Computed values

monoclinic BeCu₂SnSe₂S₂ in #5 / PBEsol+D3(BJ) (remark: doubtful: it includes the strain energy of another functional's geometry) / energy relative to the composition-weighted average of BeCu₂SnSe₄ and BeCu₂SnS₄ in their I4̄ forms 6.112 meV per atom